Calculated properties

Task: estimate the DFT-PBEsol result for NbRuCoIr (No. 216).
Answer: formation energy 0.1 eV per atom

Q: What does DFT (LDA) give for SnTaVS6 (No. 162) (remark: not the ground state; doubtful: it includes the strain energy of another functional's geometry)?
A: The energy relative to the P312 order is 9.658 meV/atom.

Q: What does TM give for IrN2 (No. 14) (-2.25% biaxial strain in (100), no Poisson relaxation)?
A: The hole mass (harmonic mean over directions) is 0.419 m_e.

Task: estimate the r2SCAN+D3(BJ) result for GaS (No. 166) (at p = 2 GPa).
Answer: electron effective mass 0.47 electron masses

Task: estimate the DFT-HSE06 result for Sr2TaNbO7 (No. 38).
Answer: calculated smallest direct gap 4.051 eV

Q: What does DFT-PBEsol give for Hf3AuCu2Zn3 (No. 189)?
A: The volume is 16 Å³ per atom.

Task: estimate the SevenNet-l3i5 (machine-learned potential) result for Cs4KCuO2S (No. 123).
Answer: shear modulus (Hill average) 7.45 GPa, Young's modulus (Hill average) 19.99 GPa, elastic constant C11 33.56 GPa, elastic constant C12 11.34 GPa, elastic constant C13 13.00 GPa and elastic constant C33 51.00 GPa

Q: What does PET-OMat-S (machine-learned potential) give for PtCuAl3 (No. 44)?
A: The shear modulus (Hill average) is 30.88 GPa, the Young's modulus (Hill average) is 85.46 GPa, the Poisson's ratio (Hill average) is 0.384, the longitudinal speed of sound in a polycrystal is 4.607 km/s, the transverse speed of sound in a polycrystal is 2.002 km/s and the elastic Debye temperature is 275.2 K.

Q: What does MACE-MPA-0 (machine-learned potential) give for HfCo8 (No. 139)?
A: The volume is 12 Å³ per atom.

Q: What does DFT-r2SCAN give for VZnCd2In3 (No. 12)?
A: The density of states within about 0.2 eV of the Fermi level is 0.354 states/eV per atom.

Q: What does MS-B86bl give for Ni2Co5Cu (No. 65) (lattice parameters set to Pt2Co5Cu values)?
A: The density of states within about 0.2 eV of the Fermi level is 0.921 states/eV per atom, the spin polarisation near the Fermi level is -67.69 % and the largest spin moment on one atom is 1.891 μB.

Task: estimate the HSE06+D3(BJ) result for ZnSb2Te (No. 160).
Answer: calculated band gap 0.3 eV

Q: What does DFT-r2SCAN give for PdTe (No. 225)?
A: The density of states within about 0.2 eV of the Fermi level is 0.574 states/eV per atom and the mean Fermi velocity is 9.985 10⁵ m/s.

Task: estimate the DFT-r2SCAN result for FeCo4Si (C2/m).
Answer: density of states within about 0.2 eV of the Fermi level 0.692 states/eV per atom, spin polarisation near the Fermi level -50.49 % and largest spin moment on one atom 2.882 μB

Task: estimate the WC result for FePt6Ni (No. 123) (+2% biaxial strain in (001), no Poisson relaxation).
Answer: magnetic moment 0.6 μB per atom

Task: estimate the DFT-PBEsol result for IrRhZnAl (No. 216) (remark: doubtful).
Answer: density of states within about 0.4 eV of the Fermi level 0.319 states/eV per atom